RPBE//r2SCAN+rVV10 gives the reaction N-AlMe(OiPr)* + H → N-Al(OiPr)(CH2)* + H2 (hydrogen abstraction by a radical; following N-H* + AlMe2(OiPr) → N-AlMe(OiPr)* + CH4; the grafted Al is bonded to one N and one NH2 of the surface) on AlN(10-10) passivated with NH2 on Al and H on N, one on each top-layer atom (periodic surface cell, 0.93 nm²) (remark: not checked against measurements) an activation energy from the adsorbed state of 0.23 eV, a ΔE‡ measured from the infinitely separated reactants of 0.20 eV and an E_b,rev referenced to the adsorbed products of 0.49 eV.
DD-r2SCAN predicts that a nitrogen–titanium defect pair (NO–TiHf) in ferroelectric orthorhombic hafnium dioxide (ground-state configuration in each charge state) (remark: not checked against measurements) has a lowest eigenvalue of the elastic dipole tensor in charge state +1, with the Fermi level at the VBM (positive for lattice expansion) of -6.5 eV, a median eigenvalue of P_ij for q = +1 and E_F = E_v (positive = lattice expansion) of -1.7 eV and a maximum principal elastic dipole, charge +1, E_F − E_VBM = 0 (positive for expansion) of 2.6 eV.